## MnCo2Ge [Fm-3m], +1.6% biaxial strain in the (001) plane
r2SCAN results
remark: doubtful: two programs disagree under PBEsol
n(589 nm): 4.283
absorption index k at 589 nm: 1.469

## Ge2NbPd3 [P6_3/mmc]
r2SCAN results
remark: doubtful: two programs disagree under PBEsol
n(589 nm): 3.206
absorption index k at 589 nm: 2.674